Computed values

r2SCAN+rVV10 gives R-3m NiBr2(0001) on R-3m BaGeF6(11-20) an interface separation energy of 0.193 J m⁻², a shortest interfacial contact distance of 3.00 Å and an interface dipole (ID) of -0.0359 eV. r2SCAN+rVV10 predicts that copper(110) with a NdCd(110) overlayer, coincidence cell 4 has an interface separation energy of 2.59 J m⁻², a shortest interfacial contact distance of 2.57 Å and a work function of NdCd minus that of Cu of -0.935 eV. r2SCAN+rVV10 gives sodium yttrium sulfide (0001) with a calcium iodide (0001) overlayer an interface separation energy of 0.200 J m⁻², a shortest interfacial contact distance of 3.33 Å and an interface dipole (ID) of 0.206 eV. r2SCAN+rVV10 gives germanium(111) with a hafnium germanate (001) overlayer an interface separation energy of 0.566 J m⁻², a shortest interfacial contact distance of 2.04 Å and an interface dipole (ID) of 0.166 eV. r2SCAN+rVV10 predicts that P4/mmm TiAl(001) on P42/mnm IrO2(110) has an interface separation energy of 5.89 J m⁻², a shortest interfacial contact distance of 1.92 Å and a work function of TiAl minus that of IrO₂ of -1.36 eV. r2SCAN+rVV10 gives silicon(110) with a calcium tungstate (001) overlayer, coincidence cell 3 an interface separation energy of 1.05 J m⁻², a shortest interfacial contact distance of 1.71 Å and an interface dipole (ID) of -0.784 eV. r2SCAN+rVV10 predicts that calcium titanate (001) with a zinc selenide (110) overlayer has an interface separation energy of 0.992 J m⁻², a shortest interfacial contact distance of 2.01 Å and an interface dipole (ID) of 1.51 eV. r2SCAN+rVV10 gives body-centered cubic tungsten(110) with a manganese aluminum (201) overlayer an interface separation energy of 4.58 J m⁻², a shortest interfacial contact distance of 2.43 Å and a work function of MnAl minus that of W of -0.719 eV. r2SCAN+rVV10 predicts that silicon(110) with a ScPtSb(110) overlayer, coincidence cell 2 has an interface separation energy of 2.12 J m⁻², a shortest interfacial contact distance of 2.41 Å and an interface dipole (ID) of -0.923 eV. r2SCAN+rVV10 predicts that tantalum hemicarbide (0001) with a scandium arsenide (100) overlayer, coincidence cell 3 has an interface separation energy of 3.21 J m⁻², a shortest interfacial contact distance of 2.64 Å and a work function of ScAs minus that of Ta₂C of -0.706 eV. r2SCAN+rVV10 predicts that P63/mcm Sc5Si3(0001) on Fm-3m Cu(100), fit 2 has an interface separation energy of 3.06 J m⁻², a shortest interfacial contact distance of 2.30 Å and a work function of Sc₅Si₃ minus that of Cu of -1.86 eV. r2SCAN+rVV10 gives CaMg₂Sb₂(0001) with a strontium orthotitanate (001) overlayer an interface separation energy of 1.23 J m⁻², a shortest interfacial contact distance of 1.94 Å and an interface dipole (ID) of -2.51 eV.